Computed values

crystal & symmetry & case & functional & result \\
\hline
Sc3SiSe & P21/m, No. 11 & - & HSE12 & calculated electronic band gap 0.00 eV \\
BaPdAg2 & R-3m, No. 166 & (11-20) face, 4.6 Å film & HLE17 & density of states within about 0.2 eV of the Fermi energy 0.395 states/eV per atom \\
Zr2AlSi2 & C2/c & (010) surface, 7.8 Å film & r²SCAN & density of states within about 0.2 eV of the Fermi energy 0.476 states/eV per atom \\
La2P2SeS & Pnma & - & r²SCAN & calculated electronic band gap 0.64 eV \\